w-Al0.67Sc0.33N with 12.5% O on the anion sublattice and 4.17% compensating vacancies on the cation sublattice, 0 GPa, Al30Sc16N42O6 quasirandom supercell, single configuration by HSE06 (remark: this method missed its lab check) → calculated E_g (counting any defect levels) 4.52 eV
otherwise clean AlN(11-20), reaction NH2* → NH* + H* (decomposition of an adsorbed fragment; the group's H moves to a surface N atom that is three or more bonds from its site, and its N atom bonds to a surface Al atom that is two bonds from its site) at two bonded surface atoms (Al-NH2 and N-H), cell area 1.07 nm² by HSE06-D3(BJ)//r2SCAN+rVV10 (remark: its k-points omit Γ, so the gap may be too wide) → calculated pre-reaction bandgap of the thin slab with surface states included 3.79 eV, highest occupied orbital energy E_HOMO of the unreacted slab (vacuum level at zero) -5.83 eV, energy of the slab's lowest unoccupied state relative to the vacuum level before reaction -2.04 eV, calculated electronic gap of the thin slab model with its surface states in the TS structure 3.56 eV, calculated final-state thin-slab band gap (products adsorbed, surface states included) 3.57 eV